First-principles data

When a Sb$_{\mathrm{Si}}$ center in orthorhombic Ge$_7$Si in Amm2 (sublattice concentration 1/4) is calculated with DFT (PBE) (remark: doubtful: it includes the strain energy of another functional's geometry), the ΔE$_{sub}$ is 0.57 eV.
Experimentally, GaAs (F-43m) has an ionisation energy of 5.56 eV. We ran HSE06@PBE on the (10$\bar{1}$0) surface of wurtzite gallium arsenide (d$_{slab}$ = 13.9 Å) and found that its E$_{vac}$ − E$_{VBM}$ is 5.21 eV.
We ran DFT (PBE) on the (11$\bar{2}$0) surface of hexagonal Ni$_2$SSe in P$\bar{6}$m2 (d$_{slab}$ = 5.4 Å) and found that its E$_{vac}$ − E$_F$ is 5.01 eV.
When orthorhombic BCoNi in Ima2 is calculated with optB88-vdW, the mean density of states in a window of roughly ±0.4 eV centred on E$_F$ is 1.151 states/eV per atom, the DOS spin polarization near E$_F$ is -13.28 % and the maximum spin magnetic moment on a single atom is 0.238 μ_B.
We ran r2SCAN+D3(BJ) on P substituting for Se (site 1 of 5) in SnSSe in P3m1 (6.67% P) (remark: doubtful: the moment doesn't fit the electron count, so bands are partly filled on this k-mesh) and found that its total spin moment per cell is 0.759 μ_B and its maximum spin magnetic moment on a single atom is 0.118 μ_B.
We ran r2SCAN meta-GGA on the (010) surface of CdV2O6 in C2/m (5.4 Å film) and found that its mean nearest-neighbor separation is 1.744 angstrom, its slab thickness d between the centres of the outermost atoms is 5.285 angstrom and its minimum atomic pair distance r$_{min}$ is 1.634 angstrom.
We ran PET-OMat-S (machine-learned potential) on trigonal Al$_2$Nb$_3$Ru$_6$Ti in P$\bar{3}$m1 and found that its bulk modulus B is 217 GPa.
When the (001) surface of rock-salt InN in Fm-3m (11.6 Å film) is calculated with r2SCAN meta-GGA (remark: doubtful: it includes the strain energy of another functional's geometry), the γ$_{surf}$ is 0.99 J m⁻².
We ran r2SCAN+rVV10 on a 2D form of rhombohedral GST124 in R3m (number of layers: 2) (remark: doubtful) and found that its E$_{vac}$ − E$_{CBM}$ is 4.18 eV.
When the (110) surface of chalcopyrite-type N$_2$NaP (d$_{slab}$ = 8.8 Å) is calculated with PET-OMat-S (machine-learned potential), the γ$_{surf}$ is 1.38 J m⁻².
We ran DFT (PBE) on Co substituting for Ni in NiCuAl3 in P3m1 (1 in 6) and found that its ΔE$_{sub}$ is -0.01 eV.
We ran DFT (PBE) on a neutral S vacancy (site 2 of 4) in NbMo3S8 in Pmm2 (24-atom cell, from the pure elements) (remark: doubtful: it includes the strain energy of another functional's geometry) and found that its ΔE$_f$ is 2.96 eV.